DFT results

Ag6CrSiO8 in I41/amd, electrons by r²SCAN + SOC (remark: The undoped crystal's own electrons and holes change the coefficient by 10 μV/K or more up to 10²⁰ per cm³ at 300 K, up to 10²⁰ at 600 K and up to 10²⁰ at 900 K, and the second set's often at heavier doping and lower temperature too. Those values hang on the gap, and on giving electrons and holes the same relaxation time. r2SCAN can close a real gap. HSE06 gives these bands a gap of 0.68 eV) → highest power factor normalised by the relaxation time at room temperature 2.4 ×10¹⁰ W/(m K² s), highest power factor normalised by the relaxation time at 600 K 7.5 ×10¹⁰ W/(m K² s), highest power factor normalised by the relaxation time at 900 K 13 ×10¹⁰ W/(m K² s)
Sr2MnTiO5 in Ima2 by r²SCAN+U and HSE06 → wavenumber of the most intense infrared band 360 cm⁻¹, IIR of the strongest band 2782 km/mol, sum of IR intensities 10762 km/mol, highest polar LO phonon frequency 674 cm⁻¹
layered perovskite calcium pyroniobate in P2₁, no. 4, n-type conduction by HSE06 + SOC → Seebeck coefficient S at room temperature and doping concentration 1e+18 cm⁻³ -570 μV K⁻¹, Seebeck coefficient S at room temperature and doping concentration 1e+19 cm⁻³ -372 μV K⁻¹, Seebeck coefficient S at room temperature and doping concentration 1e+20 cm⁻³ -182 μV K⁻¹, Seebeck coefficient S at room temperature and doping concentration 1e+21 cm⁻³ -70 μV K⁻¹
half-Heusler FeTaSb in F4̄3m, no. 216, T = 600 K by r2SCAN → median mean free path of heat-carrying phonons 30 nm, median phonon group velocity (heat-carrying modes) 2.8 km s⁻¹, median relaxation time of heat-carrying phonons 10 ps